Computed values

1. gaseous (SiMe2OMe)2O, name: 1,3-dimethoxytetramethyldisiloxane: G0W0@ωB97X-D3(BJ)//ωB97X-D3(BJ) (remark: not checked against measurements) IE of occupied level 21, numbered from the top with degenerate levels merged 22.1 eV, IE of occupied level 22, numbered from the top with degenerate levels merged 22.3 eV, IE of occupied level 23, numbered from the top with degenerate levels merged 22.9 eV, IE of occupied level 24, numbered from the top with degenerate levels merged 30.1 eV, IE of occupied level 25, numbered from the top with degenerate levels merged 31.2 eV